Calculated properties

monoclinic GeCl2 (C2/c) was studied in r2SCAN+rVV10, where its mean atoms-in-molecules (AIM) basin volume for Ge equals 19.4 Å3 and its mean atoms-in-molecules (AIM) basin volume for Cl equals 29.8 Å3.
monoclinic PtNi3Cr (C2/m) was studied in r²SCAN, where its mean atoms-in-molecules (AIM) basin volume for Cr equals 9.9 Å3, its mean atoms-in-molecules (AIM) basin volume for Ni equals 11.0 Å3 and its mean atoms-in-molecules (AIM) basin volume for Pt equals 17.6 Å3.
trigonal MgBiNaCl6 (P-31c) was studied in r2SCAN+rVV10, where its mean atoms-in-molecules (AIM) basin volume for Na equals 9.5 Å3, its mean atoms-in-molecules (AIM) basin volume for Bi equals 20.3 Å3, its mean atoms-in-molecules (AIM) basin volume for Mg equals 5.5 Å3 and its mean atoms-in-molecules (AIM) basin volume for Cl equals 32.4 Å3.
Within r²SCAN, rhombohedral In2Cu9Y (R-3m) is found to have a mean atoms-in-molecules (AIM) basin volume for Y of 14.8 Å3, a mean atoms-in-molecules (AIM) basin volume for Cu of 13.5 Å3 and a mean atoms-in-molecules (AIM) basin volume for In of 18.6 Å3.
Within r²SCAN, YPd7Ga2 (I4/mmm) is found to have a mean atoms-in-molecules (AIM) basin volume for Y of 13.2 Å3, a mean atoms-in-molecules (AIM) basin volume for Pd of 18.6 Å3 and a mean atoms-in-molecules (AIM) basin volume for Ga of 11.6 Å3.
Ti2Ru3Al (P4/mmm) was studied in r²SCAN, where its mean atoms-in-molecules (AIM) basin volume for Ti equals 8.9 Å3, its mean atoms-in-molecules (AIM) basin volume for Ru equals 20.2 Å3 and its mean atoms-in-molecules (AIM) basin volume for Al equals 5.7 Å3.
triclinic Dy2Te4SO14 (P-1) was studied in r²SCAN, where its mean atoms-in-molecules (AIM) basin volume for Dy equals 13.1 Å3, its mean atoms-in-molecules (AIM) basin volume for Te equals 18.4 Å3, its mean atoms-in-molecules (AIM) basin volume for S equals 3.5 Å3 and its mean atoms-in-molecules (AIM) basin volume for O equals 14.2 Å3.
Within r²SCAN, cubic Al7Cu16Ho6 (Fm-3m) is found to have a mean atoms-in-molecules (AIM) basin volume for Ho of 17.4 Å3, a mean atoms-in-molecules (AIM) basin volume for Cu of 17.2 Å3 and a mean atoms-in-molecules (AIM) basin volume for Al of 10.4 Å3.
rhombohedral BiTlPo2 (R-3m) was studied in r2SCAN+rVV10, where its mean atoms-in-molecules (AIM) basin volume for Tl equals 32.3 Å3, its mean atoms-in-molecules (AIM) basin volume for Bi equals 29.5 Å3 and its mean atoms-in-molecules (AIM) basin volume for Po equals 42.3 Å3.
Within r²SCAN, Ca3NiSi3 (C2/m) is found to have a mean atoms-in-molecules (AIM) basin volume for Ca of 14.3 Å3, a mean atoms-in-molecules (AIM) basin volume for Ni of 18.5 Å3 and a mean atoms-in-molecules (AIM) basin volume for Si of 28.4 Å3.
orthorhombic MoTa7 (Pmmm) was studied in r²SCAN, where its mean atoms-in-molecules (AIM) basin volume for Ta equals 17.6 Å3 and its mean atoms-in-molecules (AIM) basin volume for Mo equals 18.5 Å3.
tetragonal ZrAsP (P4/nmm) was studied in r²SCAN, where its mean atoms-in-molecules (AIM) basin volume for Zr equals 13.0 Å3, its mean atoms-in-molecules (AIM) basin volume for As equals 22.9 Å3 and its mean atoms-in-molecules (AIM) basin volume for P equals 17.7 Å3.
Within r²SCAN, orthorhombic Nb4RbCl11 (Pmma) is found to have a mean atoms-in-molecules (AIM) basin volume for Rb of 30.0 Å3, a mean atoms-in-molecules (AIM) basin volume for Nb of 13.4 Å3 and a mean atoms-in-molecules (AIM) basin volume for Cl of 27.0 Å3.
orthorhombic CuRh2B (Cmcm) was studied in r²SCAN, where its mean atoms-in-molecules (AIM) basin volume for Rh equals 14.4 Å3, its mean atoms-in-molecules (AIM) basin volume for Cu equals 11.0 Å3 and its mean atoms-in-molecules (AIM) basin volume for B equals 6.4 Å3.
Within r²SCAN, monoclinic SnBi2Ag3Se6 (C2/m) is found to have a mean atoms-in-molecules (AIM) basin volume for Ag of 19.6 Å3, a mean atoms-in-molecules (AIM) basin volume for Bi of 23.5 Å3, a mean atoms-in-molecules (AIM) basin volume for Sn of 21.3 Å3 and a mean atoms-in-molecules (AIM) basin volume for Se of 27.3 Å3.
monoclinic MnZnO3 (C2/m) was studied in r2SCAN+U, where its mean atoms-in-molecules (AIM) basin volume for Zn equals 8.5 Å3, its mean atoms-in-molecules (AIM) basin volume for Mn equals 6.7 Å3 and its mean atoms-in-molecules (AIM) basin volume for O equals 12.0 Å3.